Computed values

HSE06 (relaxed in HSE06) run on F on O's site in amorphous InGaZnO4 of low density (5.53 g/cm³), Fermi level at the conduction band minimum, against ½F2 and ½O2 (remark: a learned potential made the glass; not checked against measurements; some of its traps are shallow in r2SCAN, and may ionise in a larger cell) finished: standard deviation of the defect formation energy across sites (q = -1) = 0.50 eV
scalar-relativistic r²SCAN run on an isolated pair of neutral Cd and La atoms, lowest electronic state found, relative to the separate atoms (remark: not checked against measurements; r2SCAN's free La atom has a configuration that isn't the lowest in CCSD(T)) finished: interaction energy ΔE_int at 1.8 Å = 13.09 eV, interaction energy ΔE_int at 2 Å = 6.406 eV, interaction energy ΔE_int at 2.2 Å = 2.936 eV, interaction energy ΔE_int at 2.4 Å = 1.114 eV, interaction energy ΔE_int at 2.6 Å = 0.177 eV, interaction energy ΔE_int at 2.8 Å = -0.271 eV
rev-vdW-DF2 run on clean GaN(10-10) surface with an adsorbed Mn_4 cluster, unreacted with the surface (remark: the same calculation in r2SCAN+rVV10 missed its lab check; a much lower form may have been missed; the flat form isn't level) finished: energy of the heaped or upright form less the flat-lying form = 0.92 eV
r²SCAN on r²SCAN+rVV10 geometries run on a-SiO2 functionalized with OH at 4.1 groups/nm², Cl atom (in C3H7Cl2Si; bonded to Si; one of 2 alike) of the adsorbed product of the step O-H* + Si(nPr)Cl3 → O-Si(nPr)Cl2* + HCl, coverage 0.69 per nm² (remark: one small patch, and a learned potential made the glass; the surface is metastable, as it has a lower form; the product may have lower forms) finished: net Bader charge of the chlorine atom in the ground state = -0.75 e, QTAIM charge of Cl in the presence of the core hole, including the hole's charge = 0.04 e, change in adsorbate Bader electron population from the ground state to the core-hole state (overestimates electron transfer) = 0.08, range of initial-state Cl 2p3/2 core-level shifts among like atoms (max − min) = 0.25 eV
DFT (PBEsol) run on hydroxyl-terminated α-Al2O3(0001) (15.3 μ-OH/nm²), band of the O-H stretch of hydrogen-bonded OH bonded to two Al (2 modes per cell) at the reacting site before the step O-H* + MoCl5 → O-MoCl4* + HCl, 1.4 nm² cell (remark: not checked against measurements) finished: IR intensity per cell with the field normal to the surface = 0.4 km/mol
RPBE ΔSCF on r²SCAN+rVV10 geometries run on (2×2)-O_hcp/Ru(0001) at θ_O = 0.25, surface Ru atom (bonded to 9 Ru, and to Cl of the adsorbate; 1.2 Å below the adsorbate-free surface's top heavy atom; one of 2 alike) beside intact adsorbed ZrCl4, coverage 0.99 per nm² (remark: its lab check passed, but had no case like this) finished: EB(Ru 3d5/2) (EF = 0, calibrated to one experimental line) = 279.72 eV, EB(Ru 3d5/2) − EB(substrate Ru 3d5/2) = -0.28 eV
ωB97M-V//r²SCAN+rVV10 run on hydrogen-covered silicon (001)-2×1 surface containing rebonded SB steps, reaction Ge2H6(g) + H* → GeH3* + GeH4(g) (exchange with a surface group; the molecule's Ge atom gives one of its own H atoms to the leaving group, and takes the surface's) at a surface Si atom that is rebonded to a step, 4.73 nm² cell (remark: not checked against measurements; the saddle covers only part of the step) finished: activation barrier relative to the adsorbed state = 1.70 eV, transition state energy with respect to the isolated reactants = 1.21 eV, reverse barrier from the adsorbed products = 1.65 eV, energetic span of the reaction path, desorption included (largest rise from any state to a later one) = 1.70 eV
CCSD(T)//PBE0-D3(BJ) run on gas-phase reaction Mo(CO)5(PH3) → Mo(CO)4(PH3) + CO finished: DH_298 (bond dissociation enthalpy) = 160.1 kJ mol⁻¹
DFT (r2SCAN) run on cubic cobalt monosilicide (CoSi) (space group #198), suspended (100)-oriented film, 0.66 nm in thickness,, 12 atomic layers, both faces Co/Si-terminated and cut 0.87 Å above the next Co/Si layer, with 5.2 H atoms/nm² adsorbed in an ordered layer on the top face (remark: magnetic here, unlike the bulk, perhaps spuriously) finished: Fermi-level DOS normalized per conductor atom = 0.244 states/(eV atom)
PBEsol on r²SCAN geometries run on cubic gallium arsenide (GaAs) (space group #216), (111) CTB, a rotation twin, with 10×10²⁰ free electrons per cm³ (remark: not checked against measurements) finished: planar fault energy = 16.5 mJ/m²
DFT (PBEsol) run on cubic molybdenum antimonide (Mo3Sb7) (space group #229), r2SCAN structure finished: ballistic conductance per unit area across the (001) plane = 0.317 ×10¹⁵ S/m², ballistic conductance per unit area across the (110) plane = 0.329 ×10¹⁵ S/m², ballistic conductance per unit area across the (111) plane = 0.333 ×10¹⁵ S/m²
rev-vdW-DF2 run on SiCl2SiCl3* → SiCl3* + SiCl2* on the Sc/Si-terminated ScSi(010) surface (lattice parameters c < a < b) (remark: not checked against measurements; a bond is so stretched that an adsorbate may be little more than its pieces; the program warned about an electronic state) finished: surface reaction energy ΔE, each adsorbate in its own cell = -1.05 eV